Simulation summary

Calculations on an ordered monolayer of the sulfonic acid C12H26O3S (R-SO3H → RSO3* + ½ H2, R = dodecyl) on clean iridium (111) surface (grafting density 4.49 molecules/nm², 2 per simulation cell) with rev-vdW-DF2 (remark: this kind of calculation missed its lab check; such changes were mostly too negative) yield a coating-induced work function change of -1.99 eV. With DD-PBE0 on HSE06 geometries, we obtain for the magnesium–tungsten complex (Mg_Zn–W_In) in monoclinic InGaZnO4 (P2/m) (Ga and Zn ordered in rows, charge +1, spin 1, on the In site with 6 O at a mean 2.19 Å, about C1 symmetry, nucleus: W with 6 O at 2.02 to 2.12 Å, part of the defect and with the most spin) (remark: sensitive to the k-mesh) a spin density integrated over the atom's Voronoi cell of 1.534 electrons. With ωB97M-V//ωB97X-D3(BJ), we obtain for the gas-phase insertion WF6 + SiHCl → W(SiHClF)F5 (remark: this method missed its lab check on activation energies) an activation enthalpy at 298 K relative to the separated reactants on the singlet surface of 26.8 kJ mol⁻¹. Calculations on the etch step (*Ge)GeH2F + H2O(g) → *GeH + GeH2F(OH)(g) (H2O breaking the last Ge-Ge back bond) on (111) surface of germanium with every outermost atom terminated by a single hydrogen atom (1.25 nm² slab model) with r²SCAN+rVV10 yield a Ge-O distance at the transition state (a bond that the reaction forms) of 1.93 Å, a Ge-H distance at the transition state (a bond that the reaction forms) of 2.04 Å, a scissile O–H bond length in the transition structure of 1.09 Å, a TS bond distance of the Ge–Ge bond cleaved in the reaction of 3.19 Å and a TS imaginary frequency (lower bound) of 212 1/cm. With r²SCAN+rVV10, we obtain for the band of the Ge-Si stretch of SiH3 bonded to Ge (one mode per cell) at the reacting site after the step SiH4(g) → SiH3* + H* (at two bonded surface atoms (bare Ge and bare Ge)) on otherwise H-covered Si(110) (1.3 nm² cell) (remark: not checked against measurements; the product may have lower forms) an infrared intensity I⊥ (per cell, field perpendicular to the surface plane) of 0.0 km/mol. Calculations on the aqueous cleavage of the Zr-O bond of Zr(OH)3-OZr(OH)3 (a cluster model of ZrO2) by water (3 further explicit waters, in pure water, hydrolysis) with ωB97M-V/SMD//B3LYP-D4 (remark: this method missed its lab check; includes the metal's uptake of water; the metal may hold too few waters; forms with a further bridge, which can be much lower, were left out) yield a G(reactant complex) − G(separated reactants) at 25 °C of -88.5 kJ mol⁻¹, a free energy barrier to Zr–O bond breaking measured from the isolated reactants at 25 °C of -35.6 kJ mol⁻¹ and a ΔGPC relative to isolated reactants (T = 25 °C) of -45.8 kJ mol⁻¹. With CCSD(T) with a fixed core hole on r²SCAN+rVV10 geometries, we obtain for an N atom (bonded to 2 C) of gaseous imidazole (isolated molecular species) a shift in N 1s core ionisation energy relative to nitrogen attached to 3 H in NH3 gas of -1.14 eV. With DD-PBE0 on HSE06 geometries, we obtain for the lithium–sulfur complex (Li_Al–S_N) in AlN (charge +1, spin 1, about Cs symmetry, nucleus: N with 3 Al at 1.89 to 1.93 Å and 1 Li at 2.10 Å, with the most spin, mean of 2 alike) a ¹⁴N isotropic hyperfine coupling constant of 10.9 MHz, a ¹⁴N anisotropic hyperfine constant b (A∥ = a + 2b) of 17.7 MHz, a quadrupolar coupling constant CQ for nitrogen-14 of 5.44 MHz and a spin density integrated over the atom's Voronoi cell of 0.753 electrons.